First-principles data

Crystal; Symmetry; System; Functional; Result; measured
spinel mercury chromite; -; -; r2SCAN+U; computed smallest direct gap 2.05 eV; -
ThRhAl; P-62m; -; r²SCAN; computed electronic band gap 0.00 eV; -
monoclinic Ba2SiTe4; P21/m, No. 11; -; r²SCAN; "mass density 5.05 g/cm^3; E_compound − E_competing phases -4 meV/atom; cohesive energy of the solid 3.83 eV atom⁻¹"; density = 5.2 g/cm³ (monoclinic, calculated from lattice parameters, X-ray)
rhombohedral BaBi2Li4; R-3m, No. 166; -; r2SCAN+rVV10; compression modulus 28 GPa; -
tetragonal CuN2P; I-42d, No. 122; -; r2SCAN+rVV10; compression modulus 227 GPa; -
hexagonal GeN2Ti3; P63/mmc, No. 194; -; r²SCAN; compression modulus 210 GPa; -
VAl; Cmmm; -; PBEsol; V/N 13.8 Å3/atom; -
monoclinic C2Nb2Ti; C2/m, No. 12; (10-1) surface plane; r²SCAN; work function φ 3.70 eV; -
Zr2CuGeSi3; Cmcm; (101) surface; r²SCAN; work function φ 4.17 eV; -
clinobarylite (BaBe2O7Si2); -; (110) surface plane; r²SCAN; E_surf 0.93 J/m²; -
monoclinic HfMo2Nb6; C2/m, No. 12; (001) surface plane; r²SCAN; E_surf 2.44 J/m²; -
ZrGeTe4; Cmc21; -; r2SCAN+D4; net spin moment 0.00 μB/atom; -
Al4CO4; Cmc21; -; G0W0@r2SCAN; computed Eg,dir − Eg (G0W0, no excitonic effects) 0.14 eV; -
tetragonal Ag2MgS4Sn; P-4, No. 81; -; r²SCAN; net spin moment 0.00 μB/atom; -
monoclinic Mg5O6V; C2/m, No. 12; -; HSE06; net spin moment 0.00 μB/atom; -
monoclinic AsSbSe3; P21/c, No. 14; -; r2SCAN+rVV10; compression modulus 20 GPa; -
orthorhombic CuNi3O4; Cmmm, No. 65; (201) surface plane; r2SCAN+U; E_surf 1.13 J/m²; -
rhombohedral BaO11Ta2V2; R-3m, No. 166; -; r2SCAN+U; "G 44 GPa; tensile modulus 114 GPa"; -
rhombohedral MoO6V3; R3, No. 146; -; r²SCAN; compression modulus 213 GPa; -
cubic Hf3N4W; Pm-3m, No. 221; -; r²SCAN; compression modulus 294 GPa; -
orthorhombic InRh2Si; Pnma, No. 62; -; r²SCAN; "mass density 9.39 g/cm^3; E_compound − E_competing phases 116 meV/atom; cohesive energy of the solid 5.06 eV atom⁻¹; density of states at the Fermi level 0.32 per eV per atom"; -
monoclinic BiMo2O10; P21/m, No. 11; (100) surface plane; r2SCAN+rVV10; E_surf 0.29 J/m²; -
rhombohedral In2O6SnZn; R3, No. 146; -; r²SCAN; V/N 12.1 Å3/atom; -
olivine-type calcium orthogermanate; -; -; G0W0@r2SCAN, before the exciton; computed Eg (G0W0, no excitonic correction) 6.49 eV; -
hexagonal CFKO3Zn; P-6c2, No. 188; -; r2SCAN+rVV10; "G 23 GPa; tensile modulus 61 GPa"; -
TiPt; P4/nmm; no spin; r²SCAN; compression modulus 168 GPa; -
hexagonal CaSiZn; P63/mmc, No. 194; -; r²SCAN; E_form -0.53 eV atom⁻¹; -
monoclinic ordered CdPbSb1.5P0.5; C2, No. 5; (110) surface plane; r2SCAN+rVV10; E_surf 0.45 J/m²; -
tetragonal C4CaCr4; I4/m, No. 87; (110) surface plane; r²SCAN; work function φ 2.07 eV; -
trigonal NpS3Y2; P-3m1, No. 164; -; r²SCAN; E_form -2.21 eV atom⁻¹; -
tetragonal NTaZr; P4/nmm, No. 129; -; r²SCAN; "G 108 GPa; tensile modulus 279 GPa"; -
rhombohedral AuInSe2; R-3m, No. 166; -; r²SCAN; E_form -0.42 eV atom⁻¹; -